K4H2ClBr [P2/m]; HSE06; lattice constant a 7.509 Å; length of lattice vector b 4.332 Å; length of lattice vector c 7.560 Å; ρ 1.959 g cm⁻³; average nearest-neighbor distance ⟨dNN⟩ 3.006 Å; ∠(a, c) of the conventional cell 109.3 degrees